{"compound": "4H-silicon carbide", "space_group": "P6_3mc, #186", "system": "(B_C–C_i) defect complex, 4H polytype, charge state -1, point group Cs", "method": "RPBE at r2SCAN's lattice", "carbon–boron bond distance in the defect center [Å]": 1.451}